Computed values

| Crystal | Method | Minimum adsorbate–surface N–Mo distance [Å] | C–N bond length in the adsorbate [Å] | N–Si bond length in the adsorbate [Å] | Longest Si-C bond length in the adsorbate [Å] |
|---|---|---|---|---|---|
| Si(CH3)3(N(CH3)2) on Mo(110) | rev-vdW-DF2 | 2.43 | 1.49 | 1.84 | 1.89 |